Q: What does DFT-PBEsol give for a neutral Si vacancy (site 1 of 4) in H-type La2Si2O7 (space group P-1) (44-atom cell)?
A: The net spin moment of the cell is 2 μB and the largest spin moment on one atom is 0.605 μB.

Task: estimate the r²SCAN+SOC result for a (100) slab of SrTe₂ (space group I4/mcm) (3.5 Å slab).
Answer: ionization potential 4.56 eV

Q: What does PET-OMat-S (machine-learned potential) give for Y₆CoBiSb (space group P6̄)?
A: The volume is 27.3 Å³/atom.

Task: estimate the DFT (r2SCAN) result for KIrTe₂ (space group C2/m) (remark: doubtful).
Answer: hole mass (harmonic mean over directions) 1.243 m_e

Q: What does DFT-PBEsol give for the Mn_Ru defect in LaRuIrB₂ (space group I4̄m2) (20% Mn-doped)?
A: The density of states within about 0.4 eV of the Fermi level is 0.487 states/eV per atom.

Q: What does BEEF-vdW give for the Rb_Ba defect (site 1 of 2) in Ba₄GaTaO₈ (space group Cmmm) (12.5% Rb-doped)?
A: The net spin moment of the cell is 0.999 μB and the largest spin moment on one atom is 0.169 μB.

Q: What does HSEsol give for a (010) slab of Hf₂CoAu (space group P2₁/m) (8.3 Å slab) (remark: doubtful: it includes the strain energy of another functional's geometry)?
A: The surface energy is 2.17 J/m2.

Task: estimate the DFT-PBEsol result for orthorhombic Mo₂C.
Answer: volume 12.2 Å³/atom

Task: estimate the DFT (r2SCAN) result for CrIr2Rh (space group I-4m2).
Answer: formation energy -0.14 eV/atom

Q: What does DFT (r2SCAN) give for a (100) slab of Mg₄Rh₃Cu (space group I4/mmm) (6.6 Å slab)?
A: The work function is 4.32 eV.

Task: estimate the r²SCAN+rVV10 result for Mn₂CoO₆ (space group C2/m) (remark: not the ground state).
Answer: volume 10.2 Å³/atom

Q: What does DD-PBE0 give for YLuSc2O6 (space group R3)?
A: The calculated widest gap near the Fermi level is 6.944 eV and the calculated gap between filled and empty levels is 6.944 eV.

Q: What does hybrid DFT (HSE06) give for a (112̄0) slab of MnCo₃ (space group P6̄m2) (3.7 Å slab)?
A: The calculated band gap is 0.00 eV.

Q: What does hybrid DFT (HSE06) give for a (112̄0) slab of Mo₂GaC (space group R3m) (9.0 Å slab)?
A: The work function is 3.94 eV.

Task: estimate the DFT (LDA) result for a (100) slab of IrB (space group Cmcm) (8.1 Å slab).
Answer: work function 5.09 eV

Q: What does DFT-PBEsol give for the Sn_Ga defect (10-fold site) in Sc₃Cu₂Ga₃ (space group Cmcm) (1 in every 18 substituted)?
A: The density of states within about 0.4 eV of the Fermi level is 0.662 states/eV per atom.